formula	symmetry	system	theory	remark	highest Γ-point phonon frequency [cm-1]	observed
alpha-PbO2-type germanium dioxide	-	+0.75% isotropic strain within the (001) plane	PBEsol	without LO-TO splitting	770	unstrained GeO2 (rutile, P42/mnm): highest zone-centre phonon = 870 cm⁻¹ (B2g Raman)
CrSbF6	#148	-	PBEsol+U	without LO-TO splitting	543	-
CdCsSb	#194	-	PET-OMAD-S+D3(BJ) (machine-learned potential)	without LO-TO splitting	173	-
PbTl2HgCl4	#12	-2% isotropic strain within the (100) plane	PBEsol	without LO-TO splitting	202	-
PbSe2	I4/mcm	-	GFN1-xTB (tight binding)	without LO-TO splitting	301	-
ordered Ge0.25Sn0.625Si0.125	#35	-3% isotropic strain within the (001) plane	SevenNet-0 (machine-learned potential)	without LO-TO splitting	345	-
Zn2Hg2CdTe5	#44	-	r2SCAN	without LO-TO splitting	177	-
GaCuSeTe	#24	+2.4% (100) biaxial strain, out-of-plane dimension fixed	PET-OMat-S+D3(BJ) (machine-learned potential)	without LO-TO splitting	208	-
TaPd	P4/nmm	+3% biaxial strain in the (001) plane	HISS	without LO-TO splitting	198	-
PbGa2PdCa	#107	-	HSE06	without LO-TO splitting	180	-
ordered Hf1.5Ti0.5Ge	#42	-	HSE06	without LO-TO splitting	272	-
Al3As2P	#44	-	N12	without LO-TO splitting	429	-